{"compound": "amorphous indium-gallium oxide (3:1 In:Ga)", "system": "O atom (bonded to 2 In and 1 Ga at 1.81 to 2.09 Å), quenched sample no. 1, free of defects", "method": "r2SCAN with semicore states", "remark": "such values missed their lab check; a learned potential made the glass", "C_Q(¹⁷O) [MHz]": 5.66}
{"compound": "amorphous 1:3:2 indium-gallium-zinc oxide", "system": "O atom (bonded to 2 In and 2 Ga at 1.83 to 2.30 Å), quenched sample no. 5, free of defects", "method": "HSE06 on r2SCAN geometries", "remark": "such values missed their lab check; a learned potential made the glass", "C_Q(¹⁷O) [MHz]": 1.52}
{"compound": "amorphous 4:1:1 indium-gallium-zinc oxide", "system": "O atom (bonded to 3 In; 3.52 Å from the defect) at an O vacancy (charge 0; the missing O was bonded to 3 In; nearest metals In at 1.5 Å, In at 1.9 Å, In at 2.9 Å, In at 3.5 Å and In at 3.7 Å)", "method": "LAK on r2SCAN geometries", "remark": "such values missed their lab check; a learned potential made the glass; the structure isn't a minimum in HSE06", "C_Q(¹⁷O) [MHz]": 5.20}
{"compound": "amorphous 5:1:6 indium-gallium-zinc oxide", "system": "O atom (bonded to 2 Ga and 1 Zn at 1.82 to 1.95 Å), quenched sample no. 4, free of defects", "method": "r²SCAN", "remark": "such values missed their lab check; a learned potential made the glass", "C_Q(¹⁷O) [MHz]": 5.20, "electric field gradient asymmetry parameter": 0.33}
{"compound": "amorphous indium-zinc oxide (1:2 In:Zn)", "system": "O atom (bonded to 1 In and 3 Zn at 1.90 to 2.37 Å), quenched sample no. 2, free of defects", "method": "HSE06 on r2SCAN geometries", "remark": "such values missed their lab check; a learned potential made the glass", "C_Q(¹⁷O) [MHz]": -3.03}
{"compound": "In2O3 with an amorphous structure", "system": "O atom (bonded to 3 In at 2.08 to 2.38 Å), quenched sample no. 4, free of defects", "method": "r2SCAN with semicore states", "remark": "such values missed their lab check; a learned potential made the glass", "C_Q(¹⁷O) [MHz]": 3.94}
{"compound": "Ga2O3 with an amorphous structure", "system": "O atom (bonded to 3 Ga at 1.88 to 1.94 Å), quenched sample no. 2, free of defects", "method": "HSE06 on r2SCAN geometries", "remark": "such values missed their lab check; a learned potential made the glass", "C_Q(¹⁷O) [MHz]": 5.61}
{"compound": "amorphous 10:1:1 indium-gallium-zinc oxide", "system": "O atom (bonded to 4 In; 2.75 Å from the defect) at interstitial H (charge -1; as a hydroxyl; nearest metals Ga at 2.4 Å, In at 2.8 Å, In at 3.0 Å, In at 3.1 Å and In at 3.1 Å)", "method": "LAK on r2SCAN geometries", "remark": "such values missed their lab check; a learned potential made the glass; metals trap two of the electrons, and in HSE06 such forms are almost never as stable as charge +1; includes a lasting rearrangement of the glass; the sign means little, as η is near 1", "C_Q(¹⁷O) [MHz]": -1.82}
{"compound": "amorphous In-Ga-Zn oxide (In:Ga:Zn = 2:1:2)", "system": "O atom (bonded to 2 In and 2 Zn at 1.92 to 2.26 Å), defect-free, quenched sample 2", "method": "r²SCAN", "remark": "such values missed their lab check; a learned potential made the glass", "C_Q(¹⁷O) [MHz]": 1.11, "electric field gradient asymmetry parameter": 0.47}
{"compound": "low-density amorphous InGaZnO4 (5.24 g/cm³)", "system": "O atom (bonded to 3 In and 1 Ga; 3.14 Å from the defect) at an O vacancy holding one H (charge -1; as H on metal; the missing O was bonded to 1 In, 1 Ga and 1 Zn; nearest metals Zn at 1.5 Å, Ga at 1.9 Å, In at 2.2 Å, Zn at 2.7 Å and In at 3.1 Å)", "method": "HSE06 on r2SCAN geometries", "remark": "such values missed their lab check; a learned potential made the glass; metals trap two of the electrons, and in HSE06 such forms are almost never as stable as charge +1", "C_Q(¹⁷O) [MHz]": -2.16}
{"compound": "amorphous In-Zn oxide (In:Zn = 1:5)", "system": "O atom (bonded to 4 Zn at 1.93 to 2.03 Å), defect-free, quenched sample 2", "method": "r²SCAN", "remark": "such values missed their lab check; a learned potential made the glass", "C_Q(¹⁷O) [MHz]": -2.14, "electric field gradient asymmetry parameter": 0.41}
{"compound": "amorphous 2:1:1 indium-gallium-zinc oxide", "system": "O atom (bonded to 2 In and 2 Zn; 3.87 Å from the defect) at interstitial H (charge +1; as a hydroxyl; nearest metals Zn at 2.4 Å, In at 2.6 Å, Zn at 2.6 Å, Ga at 2.7 Å and In at 2.8 Å)", "method": "LAK on r2SCAN geometries", "remark": "such values missed their lab check; a learned potential made the glass; includes a lasting rearrangement of the glass", "C_Q(¹⁷O) [MHz]": 3.31}
{"compound": "amorphous In-Ga-Zn oxide (In:Ga:Zn = 1:1:2)", "system": "O atom (bonded to 3 In and 1 Zn; 3.98 Å from the defect) at interstitial H (charge +1; as a hydroxyl; nearest metals Zn at 2.5 Å, Zn at 2.6 Å, In at 2.8 Å, Zn at 2.8 Å and Zn at 2.9 Å)", "method": "LAK on r2SCAN geometries", "remark": "such values missed their lab check; a learned potential made the glass", "C_Q(¹⁷O) [MHz]": -2.40}
{"compound": "amorphous 3:1:1 indium-gallium-zinc oxide", "system": "O atom (of a hydroxyl; neighbours Ga at 2.04 Å (which has 5 O), In at 2.28 Å (5 O), In at 2.34 Å (6 O); H at 0.979 Å; 0.98 Å from the defect) at interstitial H (charge +1; as a hydroxyl; nearest metals Ga at 2.5 Å, Zn at 2.6 Å, In at 2.7 Å, In at 2.9 Å and In at 3.1 Å)", "method": "HSE06 on r2SCAN geometries", "remark": "such values missed their lab check; a learned potential made the glass", "C_Q(¹⁷O) [MHz]": -5.65, "electric field gradient asymmetry parameter": 0.66}
{"compound": "amorphous indium-zinc oxide (2:1 In:Zn)", "system": "O atom (bonded to 3 In; 3.34 Å from the defect) at interstitial H (charge -1; as a hydroxyl; nearest metals In at 2.6 Å, Zn at 2.7 Å, In at 2.7 Å, In at 2.7 Å and Zn at 2.8 Å)", "method": "LAK on r2SCAN geometries", "remark": "such values missed their lab check; a learned potential made the glass; it may ionize in a larger cell; metals trap two of the electrons, and in HSE06 such forms are almost never as stable as charge +1", "C_Q(¹⁷O) [MHz]": 4.67}
{"compound": "amorphous In-Ga-Zn oxide (In:Ga:Zn = 1:2:1)", "system": "O atom (bonded to 3 Ga; 1.85 Å from the defect) at interstitial H (charge +1; as a hydroxyl; nearest metals Ga at 2.3 Å, Zn at 2.4 Å, Ga at 2.5 Å, Zn at 2.7 Å and Ga at 2.9 Å)", "method": "r²SCAN", "remark": "such values missed their lab check; a learned potential made the glass; the sign means little, as η is near 1", "C_Q(¹⁷O) [MHz]": -4.42, "electric field gradient asymmetry parameter": 0.95}